Computed values

When the reaction Si-O + H2O → Si-OH + H-O of one molecule with one Si-O bond in hydrogen-free silicon oxycarbide glass with 9 atomic percent carbon (simulated as Si₄₂C₁₀O₆₄) (at one Si–O–Si bridge of 125° chosen for a low-energy transition state and product, scissile bond 1.68 Å, 3 O and 1 C around the attacked Si, 2 Si around the leaving O) is calculated with transition-state theory on r²SCAN+rVV10 (remark: not checked against measurements; the glass is a bond-switching model; no tunnelling or back reaction), the log₁₀ A (pre-exponential factor A in s⁻¹, with zero-point correction, 900 °C) is 11.0.

We ran transition-state theory on r²SCAN+rVV10 on the reaction Si-F + NH3 → Si-NH2 + HF of one molecule with one Si-F bond in fluorosilicate glass (SiOF) with 7% F (modelled as Si36F8O68) (at one 1.58 Å bond picked as typical, with the attacked Si bonded to F at 1.58, O at 1.60, O at 1.61 and O at 1.61 Å, and the leaving F to 1 Si) (remark: not checked against measurements; the glass is a bond-switching model; no tunnelling or back reaction) and found that its log₁₀ A (pre-exponential factor A in s⁻¹, with zero-point correction, 25 °C) is 12.9, its log₁₀ of the elementary-step rate constant in s⁻¹ once the molecule has reached the bond, at 400 °C is 2.8, its log₁₀ k_eff (effective rate per bond in s⁻¹, equilibrium with 1 bar gas, 400 °C) is -1.2, its log₁₀ A (pre-exponential factor A in s⁻¹, with zero-point correction, 400 °C) is 12.1, its log₁₀ of the elementary-step rate constant in s⁻¹ once the molecule has reached the bond, at 900 °C is 6.5 and its log₁₀ k_eff (effective rate per bond in s⁻¹, equilibrium with 1 bar gas, 900 °C) is 1.7.

We ran transition-state theory on r²SCAN+rVV10 on the reaction Si-O + HF → Si-F + H-O of one molecule with one Si-O bond in borosilicate glass with an atomic ratio B:Si = 4:15 (modeled as Si₃₀B₈O₇₂) (scission of a representative 1.63 Å bond, with 4 O around the attacked silicon and 2 Si subtending 124° at the leaving oxygen) (remark: not checked against measurements; the glass is a bond-switching model; the highest of 2 saddles; no tunnelling or back reaction) and found that its log₁₀ A (pre-exponential factor A in s⁻¹, with zero-point correction, 900 °C) is 11.9.

When the reaction Si-C + H2 → Si-H + H-C of one molecule with one Si-C bond in SiOCN (amorphous, 11 at% H, model formula Si₄₀O₄₀N₁₈C₁₀H₁₄) (at one 1.98 Å bond picked for a low transition state, with the attacked Si bonded to 2 O, 1 N and 1 C, and the leaving C to 2 H and 2 Si at angles of 97°, 109° and 140° to the bond) is calculated with transition-state theory on r²SCAN+rVV10 (remark: not checked against measurements; the glass is a bond-switching model; other bonds change too; no tunnelling or back reaction), the log₁₀ A (pre-exponential factor A in s⁻¹, with zero-point correction, 25 °C) is 11.1, the log₁₀ of the elementary-step rate constant in s⁻¹ once the molecule has reached the bond, at 400 °C is -2.4, the log₁₀ k_eff (effective rate per bond in s⁻¹, equilibrium with 1 bar gas, 400 °C) is -6.4, the log₁₀ A (pre-exponential factor A in s⁻¹, with zero-point correction, 400 °C) is 11.0, the log₁₀ of the elementary-step rate constant in s⁻¹ once the molecule has reached the bond, at 900 °C is 3.1 and the log₁₀ k_eff (effective rate per bond in s⁻¹, equilibrium with 1 bar gas, 900 °C) is -0.8.

When the reaction Si-C + HBr → Si-Br + H-C of one molecule with one Si-C bond in amorphous SiCN:H with a hydrogen content of 39 at.% (simulation cell Si₃₆N₂₂C₂₈H₅₄) (at one 1.87 Å bond picked for a low product, with the attacked Si bonded to 1 H, 1 N and 2 C, and the leaving C to 4 Si at angles of 104°, 108° and 129° to the bond) is calculated with transition-state theory on r²SCAN+rVV10 (remark: not checked against measurements; the glass is a bond-switching model; the highest of 2 saddles; no tunnelling or back reaction), the log₁₀ A (pre-exponential factor A in s⁻¹, with zero-point correction, 25 °C) is 12.8, the log₁₀ of the elementary-step rate constant in s⁻¹ once the molecule has reached the bond, at 400 °C is 2.0, the log₁₀ k_eff (effective rate per bond in s⁻¹, equilibrium with 1 bar gas, 400 °C) is -1.4, the log₁₀ A (pre-exponential factor A in s⁻¹, with zero-point correction, 400 °C) is 12.1, the log₁₀ of the elementary-step rate constant in s⁻¹ once the molecule has reached the bond, at 900 °C is 6.1 and the log₁₀ k_eff (effective rate per bond in s⁻¹, equilibrium with 1 bar gas, 900 °C) is 1.7.

When the reaction Si-O + NH3 → Si-NH2 + H-O of one molecule with one Si-O bond in normal-density amorphous SiO₂ generated by bond switching (scission of a representative 1.62 Å bond, with 4 O around the attacked silicon and 2 Si subtending 157° at the leaving oxygen) is calculated with transition-state theory on r²SCAN+rVV10 (remark: not checked against measurements; the glass is a bond-switching model; no tunnelling or back reaction), the log₁₀ A (pre-exponential factor A in s⁻¹, with zero-point correction, 25 °C) is 13.2, the log₁₀ of the elementary-step rate constant in s⁻¹ once the molecule has reached the bond, at 400 °C is -4.3, the log₁₀ k_eff (effective rate per bond in s⁻¹, equilibrium with 1 bar gas, 400 °C) is -10.6, the log₁₀ A (pre-exponential factor A in s⁻¹, with zero-point correction, 400 °C) is 12.4, the log₁₀ of the elementary-step rate constant in s⁻¹ once the molecule has reached the bond, at 900 °C is 2.6 and the log₁₀ k_eff (effective rate per bond in s⁻¹, equilibrium with 1 bar gas, 900 °C) is -4.1.

We ran transition-state theory on r²SCAN+rVV10 on the reaction Si-O + HF → Si-F + H-O of one molecule with one Si-O bond in phosphosilicate glass (P/Si molar ratio 0.125, simulated as Si₃₂P₄O₇₄) (attack at the Si of one SiO4 unit, 1.63 Å bond picked for low final-state energy, leaving O shared by 2 Si with a bridging angle of 156°) (remark: not checked against measurements; the glass is a bond-switching model; no tunnelling or back reaction) and found that its log₁₀ A (pre-exponential factor A in s⁻¹, with zero-point correction, 900 °C) is 12.9.

We ran transition-state theory on r²SCAN+rVV10 on the reaction Si-N + H2 → Si-H + H-N of one molecule with one Si-N bond in hydrogenated silicon-rich silicon nitride (SRN, a-SiN:H, H atomic fraction 13%) represented by Si₅₂N₅₆H₁₆ (at one 1.79 Å bond picked as typical, with the attacked Si bonded to 1 H, 2 N and 1 Si, and the leaving N to 3 Si at angles of 108° and 115° to the bond) (remark: not checked against measurements; the glass is a bond-switching model; other bonds change too; no tunnelling or back reaction) and found that its log₁₀ A (pre-exponential factor A in s⁻¹, with zero-point correction, 900 °C) is 12.0.

When the reaction Si-O + H2 → Si-H + H-O of one molecule with one Si-O bond in a-SiO₂ with OH:Si = 1:6 (Si₃₆O₇₅H₆ cell) (local geometry of one site selected for a low transition state: Si–O 1.63 Å, Si–O–Si 138°, 4 O nearest neighbours at the attacked Si, 2 Si at the leaving O) is calculated with transition-state theory on r²SCAN+rVV10 (remark: not checked against measurements; the glass is a bond-switching model; no tunnelling or back reaction), the log₁₀ A (pre-exponential factor A in s⁻¹, with zero-point correction, 900 °C) is 10.0.

We ran transition-state theory on r²SCAN+rVV10 on the reaction P=O + H2O → P(OH)-OH of one molecule with one P=O bond in borophosphosilicate glass (Si₂₈B₆P₄O₇₅, B:P:Si = 3:2:14) (one reacting P=O bond (1.46 Å, chosen for a low TS), attacked P center bonded to 4 O in all, the bond's O to 1 P) (remark: not checked against measurements; the glass is a bond-switching model; other bonds change too; a higher saddle may lie on the way; no tunnelling or back reaction) and found that its log₁₀ A (pre-exponential factor A in s⁻¹, with zero-point correction, 900 °C) is 12.6.

We ran transition-state theory on r²SCAN+rVV10 on the reaction Si-H + H2O → Si-OH + H2 of one molecule with one Si-H bond in amorphous silicon nitride with 20 at.% incorporated H (SiN:H, simulated as Si₄₄N₆₂H₂₆) (single site chosen for low product energy, bond length: 1.48 Å, attacked Si coordination: 1 H + 3 N, leaving H coordination: 1 Si) (remark: not checked against measurements; the glass is a bond-switching model; no tunnelling or back reaction) and found that its log₁₀ A (pre-exponential factor A in s⁻¹, with zero-point correction, 25 °C) is 13.7, its log₁₀ of the elementary-step rate constant in s⁻¹ once the molecule has reached the bond, at 400 °C is -1.9, its log₁₀ k_eff (effective rate per bond in s⁻¹, equilibrium with 1 bar gas, 400 °C) is -3.7, its log₁₀ A (pre-exponential factor A in s⁻¹, with zero-point correction, 400 °C) is 12.4, its log₁₀ of the elementary-step rate constant in s⁻¹ once the molecule has reached the bond, at 900 °C is 3.8 and its log₁₀ k_eff (effective rate per bond in s⁻¹, equilibrium with 1 bar gas, 900 °C) is 0.2.

We ran transition-state theory on r²SCAN+rVV10 on the reaction Si-C + HF → Si-F + H-C of one molecule with one Si-C bond in organosilicate glass (SiCOH) with CH2 as a quarter of its bridges (modelled as Si32C16O48H32) (at one 1.85 Å bond picked as typical, with the attacked Si bonded to 2 O and 2 C, and the leaving C to 2 H and 2 Si at angles of 105°, 109° and 118° to the bond) (remark: not checked against measurements; the glass is a bond-switching model; no tunnelling or back reaction) and found that its log₁₀ A (pre-exponential factor A in s⁻¹, with zero-point correction, 900 °C) is 12.7.

When the reaction Si-CH3 + HF → Si-F + CH4 of one molecule with one Si-CH3 bond in organosilicate glass (SiCOH) with one methyl group to each Si (modelled as Si22C22O33H66) (at one 1.85 Å bond picked for a low transition state, with the attacked Si bonded to 2 O and 2 C, and the leaving C to 3 H and 1 Si at angles of 111°, 111° and 113° to the bond) is calculated with transition-state theory on r²SCAN+rVV10 (remark: not checked against measurements; the glass is a bond-switching model; no tunnelling or back reaction), the log₁₀ A (pre-exponential factor A in s⁻¹, with zero-point correction, 900 °C) is 12.5.

We ran transition-state theory on r²SCAN+rVV10 on the reaction Si-Si + H2O → Si-OH + H-Si of one molecule with one Si-Si bond in SiOₓ glass (x = 1.75, simulated as Si₄₀O₇₀) (at one 2.32 Å bond picked for a low transition state and as typical, with the attacked Si bonded to 3 O and 1 Si, and the leaving Si to 3 O and 1 Si at angles of 103°, 111° and 119° to the bond) (remark: not checked against measurements; the glass is a bond-switching model; other bonds change too; no tunnelling or back reaction) and found that its log₁₀ A (pre-exponential factor A in s⁻¹, with zero-point correction, 900 °C) is 12.0.

When the reaction Si-O + H2 → Si-H + H-O of one molecule with one Si-O bond in Si₃₀C₁₀O₅₅H₃₀ supercell representing OSG (SiCOH) with 1 terminal methyl per 3 Si (one site selected for low final-state energy, d(Si–O) = 1.63 Å, ∠Si–O–Si = 145°, attacked Si with 3 O and 1 C neighbors, leaving O with 2 Si) is calculated with transition-state theory on r²SCAN+rVV10 (remark: not checked against measurements; the glass is a bond-switching model; no tunnelling or back reaction), the log₁₀ A (pre-exponential factor A in s⁻¹, with zero-point correction, 900 °C) is 9.6.

We ran transition-state theory on r²SCAN+rVV10 on the reaction Si-O + CH3OH → Si-OCH3 + H-O of one molecule with one Si-O bond in amorphous organosilicate dielectric (SiCOH) averaging 0.67 methyl groups per silicon atom (simulated as Si₂₇C₁₈O₄₅H₅₄) (single reaction site chosen for low E_TS and low E_product, 1.63 Å bond, first shell of attacked Si: 4 O, of leaving O: 2 Si, θ(Si–O–Si) = 126°) (remark: not checked against measurements; the glass is a bond-switching model; no tunnelling or back reaction) and found that its log₁₀ A (pre-exponential factor A in s⁻¹, with zero-point correction, 900 °C) is 12.3.